DFT results

When Sc4C2O in R-3m is calculated with DFT-r2SCAN, the mean Sc Bader volume is 13.2 Å³, the mean C Bader volume is 17.6 Å³ and the mean O Bader volume is 13.6 Å³.
When Ta2Co3P in P63/mmc is calculated with DFT-r2SCAN, the nearest-neighbour bond length d(Co–P) is 2.31 angstrom and the nearest-neighbour bond length d(Ta–Co) is 2.68 angstrom.
When NiCu5Zn6 in Cmmm is calculated with DFT-r2SCAN, the imaginary part of the dielectric constant due to interband transitions at 3 eV is 9.2 and the imaginary part of the dielectric constant due to interband transitions at 5 eV is 6.8.
When HfZr2 in P6/mmm is calculated with DFT-r2SCAN, the N(E_F) with SOC is 0.67 per eV per atom and the cohesive energy per atom with spin-orbit coupling (SOC) is 5.76 eV atom⁻¹.
We ran DFT-r2SCAN on VFeCu in Cmcm and found that its mean V spin magnetic moment including the spin polarization it induces is 1.76 μB and its mean Fe spin magnetic moment including the spin polarization it induces is 2.2 μB.
We ran DFT-r2SCAN on HfZrTiNi3PdAs4 in Pm and found that its absolute value of eQV_zz/h at the zirconium nucleus is 22.6 MHz, its highest zero-field quadrupole resonance frequency of the Zr nuclei is 6.02 MHz, its principal EFG component V_zz at the Ti site is -1.34 ×10²¹ V/m², its asymmetry parameter of the electric field gradient at Ti is 0.82, its absolute value of eQV_zz/h at the titanium nucleus is 8.00 MHz and its highest zero-field quadrupole resonance frequency of the Ti nuclei is 1.59 MHz.
We ran DFT-r2SCAN on NbMoPt4 in Pmmm and found that its calculated band gap including spin-orbit coupling is 0.00 eV.
We ran DFT-r2SCAN on Mg4In3Sn2 in P-1 and found that its unscreened plasma energy of the conduction electrons is 6.87 eV, its minimum unscreened plasma energy over polarizations is 6.10 eV, its lowest plasmon energy is 12.03 eV, its localized surface plasmon resonance quality factor −ε_1/ε_2 at 633 nm is 1.1, its absorptance averaged over the solar spectrum in the opaque limit is 17 % and its T_lum (film thickness 10 nm) is 13 %.
When Ba2CuScO4 in P4/mmm is calculated with DFT-r2SCAN, the conduction-band density-of-states effective mass is 2.7 mₑ, the effective DOS N_c (T = 300 K) is 1.1e+20 cm⁻³, the ΔE to next CB is 1.28 eV, the hole effective mass is 4.0 mₑ, the m_dh* is 7.9 mₑ and the effective valence band density of states (300 K) is 5.5e+20 cm⁻³.
We ran DFT-r2SCAN on GaAl2(PO4)3 in C2 and found that its 11 component of the elastic stiffness tensor in Voigt notation is 67.7 GPa, its 12 component of the elastic stiffness tensor in Voigt notation is 14.5 GPa, its 13 component of the elastic stiffness tensor in Voigt notation is 19.2 GPa, its 22 component of the elastic stiffness tensor in Voigt notation is 68.1 GPa, its 23 component of the elastic stiffness tensor in Voigt notation is 17.7 GPa and its 33 component of the elastic stiffness tensor in Voigt notation is 95.6 GPa.
We ran DFT-r2SCAN on Ti4In3Ga in P4/mmm (remark: metallic, and in good metals electrons carry most of the heat) and found that its bulk/shear modulus ratio is 1.63, its longitudinal acoustic velocity is 5.20 km s⁻¹, its transverse speed of sound is 3.02 km s⁻¹, its mean sound speed is 3.35 km s⁻¹, its characteristic Debye temperature Θ is 379 K and its minimum lattice thermal conductivity is 0.90 W/(m·K).
We ran DFT-r2SCAN on Mg4Pt2Cu in R-3m and found that its nearest-neighbour bond length d(Mg–Pt) is 2.63 angstrom and its nearest-neighbour bond length d(Mg–Cu) is 2.73 angstrom.
We ran DFT-r2SCAN on Mg9Ge5 in R-3 and found that its energy spacing of the two uppermost valence bands is 0.20 eV.
We ran r2SCAN+rVV10 on BaCa3Pd in I4mm and found that its 5p-projected electron count per Ba site in the occupied bands is 6.0, its barycentre of the filled part of the Ba 5p band referenced to the Fermi energy is -14.32 eV, its 4d-projected electron count per Pd site in the occupied bands is 9.7 and its barycentre of the filled part of the Pd 4d band referenced to the Fermi energy is -3.18 eV.
We ran DFT-r2SCAN on SrAu2Sn2 in P21/m and found that its imaginary part of the dielectric constant due to interband transitions at 3 eV is 13 and its imaginary part of the dielectric constant due to interband transitions at 5 eV is 5.3.
We ran DFT-r2SCAN on SrZrNi2As2 in P63/mmc and found that its mean Bader effective charge Q_B of Sr is 1.38 e, its mean Bader effective charge Q_B of Zr is 1.70 e, its mean Bader effective charge Q_B of Ni is -0.44 e and its mean Bader effective charge Q_B of As is -1.10 e.
When CsCrP2S7 in C2 is calculated with DFT-r2SCAN, the CBM effective mass is 5.30 mₑ.
We ran DFT-r2SCAN on Y3Pd12Sn in P4/mmm and found that its imaginary part of the dielectric constant due to interband transitions at 3 eV is 18 and its imaginary part of the dielectric constant due to interband transitions at 5 eV is 9.5.
We ran DFT-r2SCAN on HfCrFeAl in F-43m and found that its magnitude of the Cr spin magnetic moment with spin-orbit coupling is 3.16 μB, its magnitude of the Fe spin magnetic moment with spin-orbit coupling is 0.43 μB and its total m_s (with SOC) is 2.99 μB per formula unit.
We ran DFT-r2SCAN on Eu2TiO5 in Pnma and found that its B_0 is 136 GPa.
When K7Cu3O8 in P-1 is calculated with DFT-r2SCAN, the m_h* along [1−10] is 8.3 mₑ and the hole mass along an axis tilted 16° from [101] is 19 mₑ.
When MgNb4VO12 in P1 is calculated with r2SCAN+U, the largest on-site spin moment (sphere-integrated) is 2.04 μB.
When V6FeIr in Amm2 is calculated with DFT-r2SCAN, the Drude plasma frequency is 3.84 eV, the rms Fermi velocity ⟨v_F²⟩^(1/2) is 3.55 ×10⁵ m/s, the interconnect figure of merit ρλ is 13.8 ×10⁻¹⁶ Ω m², the ω_p,min is 3.40 eV, the highest plasma frequency ω_p in any direction is 4.08 eV and the figure of merit ρλ along the optimal transport axis is 12.9 ×10⁻¹⁶ Ω m².
We ran DFT-r2SCAN on SrSc2Pd3 in P4/mmm and found that its Drude plasma frequency is 5.22 eV, its rms Fermi velocity ⟨v_F²⟩^(1/2) is 5.96 ×10⁵ m/s, its interconnect figure of merit ρλ is 11.5 ×10⁻¹⁶ Ω m², its ω_p,min is 4.46 eV, its highest plasma frequency ω_p in any direction is 5.56 eV and its figure of merit ρλ along the optimal transport axis is 10.6 ×10⁻¹⁶ Ω m².